Calculated properties

| Compound | Space group | Method | Remark | Formation enthalpy [eV per atom] | expt. |
|---|---|---|---|---|---|
| RuCoSi2 | P4/mmm | DFT-PBE | - | -0.50 | - |
| TiAgAl2 | No. 187 | DFT (LDA) | - | -0.25 | - |
| Cu3Al2GaO6 | No. 12 | DFT-PBEsol | - | -1.90 | - |
| YScN2 | No. 156 | DFT-PBE | doubtful: it includes the strain energy of another functional's geometry | -1.67 | - |
| RbTlO2 | No. 166 | DFT-r2SCAN | doubtful: it includes the strain energy of another functional's geometry | -1.13 | - |
| A15 trichromium silicide | - | DFT (LDA) | - | -0.40 | formation enthalpy -138.1 kJ/mol, or -0.35776 eV/atom |
| LaAl2Sb2 | No. 164 | PET-OMat-S (machine-learned potential) | - | -0.36 | - |
| ordered Cs0.75Na0.25I | No. 221 | DFT-PBEsol | - | -1.56 | - |
| Ti2NbRu3 | No. 123 | DFT-PBE | doubtful: it includes the strain energy of another functional's geometry | -0.56 | - |
| W7Ta | No. 115 | DFT-r2SCAN | - | 0.07 | - |
| HgZnAs | No. 216 | LAK | - | 0.37 | - |
| ilmenite-type sodium niobate | - | DFT-PBE | - | -2.53 | NaNbO3 (Pbcm): formation enthalpy -1315.9 kJ/mol (298 K) |
| NbCo2Al | No. 123 | DFT-PBE | - | -0.30 | - |
| TaVMoC2 | No. 160 | DFT-r2SCAN | - | -0.47 | - |
| CrC2 | P6222 | DFT (LDA) | doubtful: it includes the strain energy of another functional's geometry | 1.11 | - |
| Ti2NbAl5 | No. 123 | PET-OMAD-S (machine-learned potential) | - | -0.36 | - |
| ScAlN2 | P-4m2 | PET-OMat-S (machine-learned potential) | - | -1.45 | - |
| A15 V3Ir | No. 223 | DFT-PBEsol | - | -0.51 | - |
| ScInN2 | P-4m2 | DFT-r2SCAN | doubtful: it includes the strain energy of another functional's geometry | -0.96 | - |
| AuCuSn2 | No. 164 | DFT-PBE | - | -0.12 | - |
| ZrGa2Al | Fm-3m | SevenNet-l3i5 (machine-learned potential) | - | -0.20 | - |
| BeHgZnTe3 | P3m1 | DFT-PBEsol | - | -0.23 | - |
| Hf2Pd | No. 139 | RPBE | - | -0.51 | - |
| HfZrCN | No. 123 | DFT-PBEsol | - | -1.48 | - |